Calculated properties

PBEsol run on Mg3Zn3Se5Te (P3m1, no. 156) finished: Debye temperature from elastic wave velocities = 239.2 K
HSE06 run on InGa2AlSb4 (I-4, no. 82) finished: Debye temperature from elastic wave velocities = 258.5 K
r²SCAN run on Al2S3 (I41md) finished: Debye temperature from elastic wave velocities = 374.3 K
r²SCAN run on Sr4Rh3P (Pmm2, no. 25) finished: Debye temperature from elastic wave velocities = 212.9 K
r²SCAN run on TaNi2B4 (Immm, no. 71) finished: Debye temperature from elastic wave velocities = 636.6 K
PBEsol run on Cd3STe2 (Imm2, no. 44) finished: Debye temperature from elastic wave velocities = 174.7 K
PET-OMAD-S (machine-learned potential) run on YRu (R-3m, no. 166) finished: Debye temperature from elastic wave velocities = 230.1 K
r²SCAN run on BaRhO6Br (P312, no. 149) finished: Debye temperature from elastic wave velocities = 390.8 K
PBEsol run on NiAg2Sn4 (C2/m, no. 12) finished: Debye temperature from elastic wave velocities = 225.9 K
PBEsol run on Hf3Co4Ge4 (Immm, no. 71) finished: Debye temperature from elastic wave velocities = 400.7 K
PBEsol run on W3Mo5 (Imm2, no. 44) finished: Debye temperature from elastic wave velocities = 422.1 K
PBEsol run on Zr2BC (Cmcm, no. 63) finished: Debye temperature from elastic wave velocities = 652.3 K
SevenNet-0 (machine-learned potential) run on SnGe2Si2 (Imm2, no. 44) finished: Debye temperature from elastic wave velocities = 255.4 K
PBEsol run on LiBiO3 (R3c, no. 161) finished: Debye temperature from elastic wave velocities = 432.2 K
r²SCAN run on TiWV2C4 (C2/m) finished: Debye temperature from elastic wave velocities = 811.4 K
PBEsol run on Sr2CuPAs (Cmc21) finished: Debye temperature from elastic wave velocities = 246.7 K
PBEsol run on Cu2HgSiS4 (I-42m, no. 121) finished: Debye temperature from elastic wave velocities = 299.0 K
PBEsol run on Rh5Al3 (Cmmm, no. 65) finished: Debye temperature from elastic wave velocities = 428.4 K
PBEsol run on PdNiAuIn (Pmmm) finished: Debye temperature from elastic wave velocities = 298.7 K
PBEsol run on CsSnH (P21/m) finished: Debye temperature from elastic wave velocities = 121.0 K
PBEsol run on ZnGa2SnN4 (Pm, no. 6) finished: Debye temperature from elastic wave velocities = 516.1 K
PBEsol run on Sr4Ni3P (Pmm2, no. 25) finished: Debye temperature from elastic wave velocities = 238.6 K
r²SCAN run on RbK2Cu3Sb2 (R-3m, no. 166) finished: Debye temperature from elastic wave velocities = 177.7 K
r²SCAN run on Cd3HgSSe3 (P3m1, no. 156) finished: Debye temperature from elastic wave velocities = 174.1 K